Calculated properties

When glassy As14Te86 is calculated with r2SCAN+rVV10 (remark: a learned potential made the glass), the density is 5.62 g/cm³. When glassy Si0.93Sr0.07O0.133N1.198 is calculated with r2SCAN+rVV10 (remark: a learned potential made the glass), the density is 3.169 g/cm³, the Young's modulus is 221.105 GPa, the mean coordination of the cations is 4.283, the mean bond length is 1.864 Å and the formation energy is -1.284 eV/atom. We ran r2SCAN+rVV10 on glassy Al0.62Ba0.2Si0.18O0.841N0.433 (remark: a learned potential made the glass) and found that its density is 3.74 g/cm³. When glassy Y0.38Al0.34Hf0.28O0.753N0.591 is calculated with r2SCAN+rVV10 (remark: a learned potential made the glass), the density is 6.08 g/cm³. We ran r2SCAN+rVV10 on glassy 49.3In2O3–32.8SiO2–17.9GeO2 (mol%) (remark: a learned potential made the glass) and found that its density is 5.57 g/cm³. We ran r2SCAN+rVV10 on glassy 95SiO2-5MgO (mol%) (remark: a learned potential made the glass) and found that its density is 2.243 g/cm³, its Young's modulus is 72.416 GPa, its mean coordination of the cations is 4.000, its mean bond length is 1.640 Å and its formation energy is -2.967 eV/atom. We ran a learned potential on glassy Si0.48Y0.36Ta0.16O1.072N0.552 and found that its density is 4.741 g/cm³, its number density is 75.396 atoms/nm³ and its mean coordination of the cations is 5.155. We ran r2SCAN+rVV10 on amorphous As34Ge29S37 (remark: a learned potential made the glass) and found that its density is 3.82 g/cm³.